Crystal	Space group	System	Method	Remark	Result
RhAsTe	Pca21	-	DFT (PBEsol)	-	energy of formation -0.53 eV/atom
LaTaNbPt2	I-4m2	-	M11-L	-	density of states within about 0.2 eV of the Fermi level 1.178 states/eV per atom
CaSn2Te3	P-3m1	-	PET-OMat-S (machine-learned potential)	-	bulk modulus 39 GPa
Pt5Ga	P-62m	-	PET-OMat-S (machine-learned potential)	without LO-TO splitting	top optical phonon 175 cm-1
stannite-type Cu2CdSnSe4	-	-3.6% biaxial strain parallel to (100), zero out-of-plane strain	DFT (r2SCAN)	-	lowest optical phonon at the zone centre (negative if imaginary) 30.41 cm⁻¹
InGaP2	P3m1	at 1 GPa	DFT (r2SCAN)	-	lattice constant a 3.982 Å; lattice constant c 6.596 Å; density 4.519 g/cm³; mean distance to the nearest neighbour 2.403 Å; shortest distance from Ga to its first shell of neighbours 2.352 Å; longest distance from Ga to its first shell of neighbours 2.415 Å
Cs2AgAuTiS4	C222	-	r2SCAN+SOC	-	calculated band gap 1.53 eV
ZrMoN	P4/nmm	under an applied pressure of 8 GPa	MACE-MPA-0 (machine-learned potential)	-	lowest optical phonon at the zone centre (negative if imaginary) 134.0 cm⁻¹